formula, space group, system, theory, remark, "vertical transition energy for radiative electron capture, initial charge state +2 [eV]"
monoclinic HfO2, P21/c, "Mg on Hf's site, net spin 2 μB at charge +2 and 1 μB at charge +1", HISS, the same atoms are lower as another defect; such values missed their lab check, 4.46